Calculated properties

Task: estimate the PBEsol result for the point defect Sb_Nb in Nb (niobium) (No. 229) (remark: this method missed its lab check).
Answer: relaxation volume 2.4 Å³

Q: What does r2SCAN give for an O atom (bonded to 2 In and 1 Ga; 3.35 Å from the defect) at an O vacancy holding one H (charge -1; as H on metal; the missing O was bonded to 1 In, 2 Ga and 1 Zn; nearest metals Zn at 1.6 Å, In at 2.0 Å, Ga at 2.3 Å, In at 3.2 Å and Ga at 3.4 Å) in low-density amorphous InGaZnO4 (5.24 g/cm³) (remark: not checked against measurements; a learned potential made the glass; it may ionize in a larger cell; metals trap two of the electrons, and in HSE06 such forms are almost never as stable as charge +1; without the cell's charged background, about 0.2 eV higher per unit of positive charge; with the core hole its sign may differ)?
A: The initial-state O 1s binding-energy shift (relative to its element's mean in the defect-free film) is 0.16 eV and the initial-state O 1s binding-energy shift (relative to the same atom without the defect) is -0.14 eV.

Q: What does r2SCAN give for the jump of one matrix aluminum atom into an adjacent vacant aluminum site in Mo3Al8 (No. 12) (2.71 Å jump with fractional vector 0.26, 0, -0.08, from the 4i Al site whose nearest neighbor is Al at 2.68 Å to an equivalent one, cell with β = 101°) (remark: not checked against measurements)?
A: The energy barrier is 0.56 eV.

Q: What does HSE06 give for interstitial O near the interface of amorphous HfO2 on amorphous InGaZnO4 (3.9 Å into the amorphous HfO2 from interface 1, bonded to 3 Hf + 1 O at charge +2, bonded to 3 Hf at charge -2) (remark: one site in one model; the glass itself may hold the carrier; includes a wider rearrangement of the stack; the defect moves or rebonds away from this site; not converged with the cell's size; its depth differs with its charge; this method missed its lab check)?
A: The transition level above valence band of amorphous InGaZnO4 (+1/-2) is 1.85 eV, the transition level below conduction band of amorphous InGaZnO4 (+1/-2) is 0.78 eV, the transition level above valence band of amorphous HfO2 (+1/-2) is 1.48 eV and the transition level below conduction band of amorphous HfO2 (+1/-2) is 4.07 eV.

Q: What does r²SCAN-D4//ωB97X-D3(BJ) give for the GaHCl + F channel of gas-phase GaHFCl dissociation (remark: not checked against measurements)?
A: The bond dissociation energy at 0 K is 5.37 eV.

Task: estimate the rev-vdW-DF2 result for an adsorbed indium cluster of 4 atoms on single-layer MoS2 (lowest form found, unreacted with the surface) (remark: the same calculation in r2SCAN+rVV10 missed its lab check; a larger cell may hold a lower, longer shape).
Answer: binding energy per atom against isolated adatoms (positive if bound) 0.44 eV, energy to detach one atom as an isolated adatom 1.01 eV, binding energy per atom against free atoms (positive if bound) 1.73 eV and energy to split into adsorbed clusters of 2 and 2 atoms 1.33 eV

Task: estimate the ωB97M-V//r²SCAN+rVV10 result for H2O/GaSb(110), clean surface (coverage 0.63 per nm², intact) (remark: the same calculation in r2SCAN+rVV10 missed its lab check).
Answer: adsorption energy (negative if bound) -0.82 eV

Task: estimate the DD-PBE0 result for a molecule of N2 occupying an interstice in an amorphous oxide of In and Zn in the atomic ratio 1:5 (at a site beside a void where it rests at charge 0 as an N2 molecule, with N bonded to no metal, and N bonded to In at 2.57 Å, Fermi level at the conduction band minimum, against N2 gas) (remark: a learned potential made the glass; not checked against measurements; without dispersion; one site in one model).
Answer: formation energy (charge 0) 1.33 eV

Q: What does transition-state theory on rev-vdW-DF2//r²SCAN+rVV10 give for the reaction SiH3CH3(g) → SiH3* + CH3* (dissociative adsorption) at two neighbouring atoms of a step's edge (bare Si and bare Si) on otherwise H-passivated Si(001)-2×1 surface with non-rebonded SB steps (4.73 nm² cell) (remark: r2SCAN+rVV10 missed its lab check on barriers; a spin crossing wasn't calculated)?
A: The log10 of the rate of crossing the barrier in s⁻¹ (from the gas at 1 Torr, per free site, 400 °C) is -3.9, the log10 of the rate of crossing the barrier in s⁻¹ (from the gas at 1 Torr, per free site, 600 °C) is -2.6, the log10 of the rate of crossing the barrier in s⁻¹ (from the gas at 1 Torr, per free site, 800 °C) is -1.7 and the log10 of the rate of crossing the barrier in s⁻¹ (from the gas at 1 Torr, per free site, 1000 °C) is -1.0.

Task: estimate the rev-vdW-DF2 result for the breakup of surface-bound SiH2N(CH3)2 into an adsorbed SiHN(CH3)2 fragment and one hydrogen adatom on the scandium/silicon-terminated (010) face of ScSi (c the shortest axis, b the longest) (remark: this method missed its lab check; the program warned about an electronic state).
Answer: activation barrier from the adsorbed reactant 0.26 eV

Q: What does r²SCAN+rVV10 give for wurtzite GaN with Sr on 8.33% of the cation sites and Ti on 8.33% of the cation sites (stress-free, one quasi-random Ga40Sr4Ti4N48 cell)?
A: The volume per cation site is 23.99 Å³, the c/a ratio is 1.610 and the mean internal parameter u is 0.3798.

Task: estimate the ωB97M-V/C-PCM//B3LYP-D4 result for the aqueous cleavage of the Sc-N bond of Sc(OH)2(H2O)-NHSc(OH)2(H2O) (a cluster model of ScN) by water (3 further explicit waters, in pure water, hydrolysis) (remark: this method missed its lab check; the metal has fewer neighbors than in many solids, so may react far more easily than its film; the metal may hold too few waters; ωB97M-V's barriers on metals are below measured ones; forms with a further bridge, which can be much lower, were left out).
Answer: Gibbs energy barrier at 25 °C (largest rise from the reactants or any minimum reached first) 59.1 kJ/mol and log10 of the Eyring rate per bond in s⁻¹ (25 °C, in pure water) 2.4

Q: What does r2SCAN give for Sb substituting for Si at the coincidence interface of C54 TiSi2(001) with Ru(0001) (substituting on the most compressed Si site, one solute atom per 0.79 nm², matched at 1:3 surface cells, rotated by 29.9°, Ru strained by 2% and 1.4%, with a the shortest axis and c the longest) (remark: not checked against measurements; an idealized interface, with no sites tried inside the Ru)?
A: The segregation energy from a substitutional site in bulk TiSi2 (negative if bound) is 0.37 eV.

Task: estimate the HSE06-D3(BJ)//r²SCAN+rVV10 result for the reaction Si2H6(g) + H* → SiH3* + SiH4(g) (exchange with a surface group; the two bonds swap partners) at a surface Ge atom next to Ge on H-covered Si(001)-2×1 (2.36 nm² cell) (remark: not checked against measurements).
Answer: adsorption energy before reaction (negative if bound) -0.52 eV, reaction energy (from the separated reactants to the separated products) -0.50 eV, reaction energy (from the separated reactants to the adsorbed products, before desorption) -0.81 eV and desorption energy of the gaseous product 0.31 eV

Q: What does HSE06 on r²SCAN geometries give for an O atom (bonded to 3 In and 1 Zn at 2.01 to 2.44 Å) in amorphous multicomponent oxide with In, Ga and Zn cations in a mole ratio of 4:1:1 (defect-free, quenched sample 4) (remark: such values missed their lab check; a learned potential made the glass)?
A: The quadrupole coupling C_Q of ¹⁷O is 4.06 MHz.

Task: estimate the RPBE//rev-vdW-DF2 result for the surface reaction CH3O_ads → HCHO_ads + H_ads on CoSi(100), Co/Si termination (remark: not checked against measurements).
Answer: reaction energy (each species adsorbed separately) 0.66 eV

Q: What does HSE06 on r²SCAN+rVV10 geometries give for Fe-doped orthorhombic Pbcn HfO2 with 12.5% of cation sites doped and charge-compensating O vacancies on 3.12% of O sites (stress-free, one quasi-random Hf28Fe4O62 cell) (remark: not checked against measurements)?
A: The computed band gap (counting any defect levels) is 3.8 eV.

Q: What does scalar-relativistic CCSD(T) give for an isolated Co⁰–Cu⁰ atom pair (lowest electronic state found, classical scattering by the repulsive part of the potential, by centre-of-mass energy) (remark: not checked against measurements; less sure, as one determinant describes the pair poorly)?
A: The momentum-transfer cross section (at 100 eV) is 3.32 Å², the momentum-transfer cross section (at 300 eV) is 2.06 Å², the momentum-transfer cross section (at 1000 eV) is 1.08 Å² and the momentum-transfer cross section (at 3000 eV) is 0.573 Å².

Task: estimate the LDA result for tetragonal (P42/nmc) ZrO2 with Y on 12.5% of the cation sites and Ta on 12.5% of the cation sites (stress-free, one quasi-random Zr24Y4Ta4O64 cell) (remark: not checked against measurements).
Answer: computed band gap (counting any defect levels) 3.7 eV

Task: estimate the RPBE//r²SCAN+rVV10 result for the reaction SiMe3(NHSiMe3) → SiMe3* + NHSiMe3* (SiMe3(NHSiMe3) = hexamethyldisilazane) on bare ruthenium(0001) (1.01 nm² cell) (remark: not checked against measurements).
Answer: reaction energy (from the separated reactants to the adsorbed products) 0.71 eV

Q: What does ωB97M-V//ωB97X-D3(BJ) give for gaseous Rh(NMe2)2⁻ (singlet, anion of: bis(dimethylamido)rhodium) (remark: a ground state's spin is unsure; spin-contaminated)?
A: The electronic energy of the triplet relative to the singlet is -0.03 eV.

Q: What does RPBE on rescaled rev-vdW-DF2 geometries give for Ni in place of one Mo atom 2.4 Å below the Si-terminated Mo3Si(110) surface (remark: the same calculation in rev-vdW-DF2 missed its lab check on pure metals)?
A: The substitution energy (Ni taken from ferromagnetic solid Ni, Mo returned to solid Mo) is 0.65 eV and the segregation energy (from the like site 4.1 Å deep, negative if this site is favored) is -0.43 eV.

Q: What does RPBE give for AlB2 (P6/mmm) (remark: not checked against measurements)?
A: The product ρλ of resistivity and mean free path (constant mean free path, along a) is 10.9 ×10⁻¹⁶ Ω m², the product ρλ of resistivity and mean free path (constant mean free path, along c) is 6.71 ×10⁻¹⁶ Ω m² and the product ρλ of resistivity and mean free path (constant mean free path, averaged over directions) is 9.00 ×10⁻¹⁶ Ω m².

Task: estimate the r²SCAN+rVV10 on r²SCAN geometries result for one excess Ga atom in hydrogenated a-SiCN at 39 at.% H (charge +3, Fermi level at mid-gap, mean over cells' lowest sites) (remark: not checked against measurements; the glass is a bond-switching model; the glass settled further in some cells).
Answer: solution energy (against bulk Ga) 6.20 eV and solution energy (against a free Ga atom) 3.17 eV